HSE06+D3(BJ) predicts that triclinic C4H5NO4S [P-1, triclinic] has an energy of formation of -0.5 eV/atom. PBEsol gives trigonal SrCdCu2As2 [P-3m1, trigonal] an energy of formation of -0.4 eV/atom. PET-OMat-S (machine-learned potential) gives orthorhombic Ca4Pd4AlCd [Pmmm, orthorhombic] an energy of formation of -0.7 eV/atom. PBEsol+D3(BJ) gives Li2MgF4 [Cmmm] (remark: doubtful: it includes the strain energy of another functional's geometry) an energy of formation of -3.2 eV/atom. RPA@r²SCAN gives trigonal Mg2ZnO3 [P-3m1, trigonal] (remark: doubtful: it includes the strain energy of another functional's geometry) an energy of formation of -2.6 eV/atom. vdW-DF-cx gives monoclinic CrTaN2 [Cm, monoclinic] (remark: doubtful: it includes the strain energy of another functional's geometry) an energy of formation of -1.2 eV/atom. MACE-MPA-0 (machine-learned potential) predicts that tetragonal MnNi2Al3 [P4/mmm, tetragonal] has an energy of formation of -0.5 eV/atom. HSE06+D3(BJ) predicts that triclinic C32H34N2O2Se2 [P-1, triclinic] (remark: doubtful: it includes the strain energy of another functional's geometry) has an energy of formation of -0.1 eV/atom. AM05 predicts that cubic MgMo5S8 [F-43m, cubic] has an energy of formation of -0.6 eV/atom. PBEsol predicts that hexagonal Pb3S2Se [P63/mmc, hexagonal] has an energy of formation of -0.4 eV/atom. r²SCAN-L gives SrCaPd2Cd4Si2 [C2] (remark: doubtful: it includes the strain energy of another functional's geometry) an energy of formation of -0.3 eV/atom. HSE06 gives monoclinic Ag2NiPbO4 [P2/m, monoclinic] (remark: not the ground state) an energy of formation of -0.7 eV/atom. PBEsol predicts that orthorhombic In4GaP3As2 [Imm2, orthorhombic] has an energy of formation of -0.2 eV/atom. rSCAN gives PbAu2SiS4 [I222] (remark: doubtful: it includes the strain energy of another functional's geometry) an energy of formation of -0.4 eV/atom. PBEsol predicts that rhombohedral Ca4HgSe5 [R-3m, rhombohedral] has an energy of formation of -1.6 eV/atom. PET-OMat-S (machine-learned potential) gives hexagonal Mg3Y3AgCuZn [P-6, hexagonal] an energy of formation of -0.3 eV/atom. LDA gives rhombohedral SnSi8C [R3m, rhombohedral] (remark: doubtful: it includes the strain energy of another functional's geometry) an energy of formation of 0.3 eV/atom. PET-OMat-S (machine-learned potential) predicts that Cs3RbSn4Bi4 [Cm] has an energy of formation of -0.3 eV/atom. PBEsol gives Co2NiAg3 [P3m1] an energy of formation of 0.3 eV/atom. PBEsol gives hexagonal YZnSn [P63/mmc, hexagonal] an energy of formation of -0.6 eV/atom. r2SCAN predicts that NbCr2MnO8 [Cm] has an energy of formation of -2.3 eV/atom. LDA gives cubic HfAuF6 [Fm-3m, cubic] (remark: doubtful: it includes the strain energy of another functional's geometry) an energy of formation of -2.7 eV/atom. MACE-MPA-0 (machine-learned potential) gives tetragonal NiCo6Al [P4/mmm, tetragonal] an energy of formation of -0.1 eV/atom. MS-PBEl predicts that monoclinic CsKIn2O2 [Cm, monoclinic] (remark: doubtful: it includes the strain energy of another functional's geometry) has an energy of formation of -1.0 eV/atom. PET-OMat-S (machine-learned potential) predicts that Fe2Co5Ni3 [P3m1] has an energy of formation of 0.0 eV/atom. optB88-vdW predicts that rhombohedral BeZn6Se7 [R3m, rhombohedral] (remark: doubtful: it includes the strain energy of another functional's geometry) has an energy of formation of -0.7 eV/atom. PBEsol predicts that Ni6Ga2Al [C2/m] has an energy of formation of -0.3 eV/atom. LDA gives orthorhombic Nb5Ir [Cmmm, orthorhombic] (remark: doubtful: it includes the strain energy of another functional's geometry) an energy of formation of -0.3 eV/atom. r2SCAN predicts that orthorhombic YZr7 [Immm, orthorhombic] has an energy of formation of 0.0 eV/atom. vdW-DF2 predicts that hexagonal YCu3B2 [P6/mmm, hexagonal] has an energy of formation of 0.1 eV/atom. r2SCAN predicts that Mn6PdPt3Ni4 [P1] (remark: not the ground state) has an energy of formation of -0.3 eV/atom. optB88-vdW gives triclinic NaInP [P-1, triclinic] (remark: doubtful: it includes the strain energy of another functional's geometry) an energy of formation of -0.3 eV/atom.